{"formula": "2H-MoTe2 (P63/mmc) with Tc on 4.17% of the Mo sites (5.4×10²⁰ cm⁻³)", "case": "bulk layered crystal, periodic array of neutral dopants, at the undoped r2SCAN+rVV10 lattice, a competing form, site symmetry -6m2", "xc": "r²SCAN+rVV10", "remark": "not checked against measurements", "relative energy versus the ground-state form with site point symmetry mm2 [eV]": 0.08, "mean nearest-neighbour distance of technetium [Å]": 2.685, "off-site displacement of the technetium atom [Å]": 0.00, "spin magnetic moment per dopant atom [μB]": 0.98}
{"formula": "SiGe (space group F-43m) doped with 7.3×10²⁰ cm⁻³ O occupying 3.12% of the Ge sublattice", "case": "ordered alloy, periodic array of neutral dopants, at the undoped r2SCAN lattice, lowest competing form, site symmetry 3m", "xc": "r2SCAN meta-GGA", "remark": "not checked against measurements", "relative energy versus the ground-state form with site point symmetry mm2 [eV]": 0.63, "mean nearest-neighbour distance of oxygen [Å]": 2.217, "shortest nearest-neighbour bond length at the oxygen atom [Å]": 1.920, "d_max(O–NN) [Å]": 3.109, "off-site displacement of the oxygen atom [Å]": 0.81}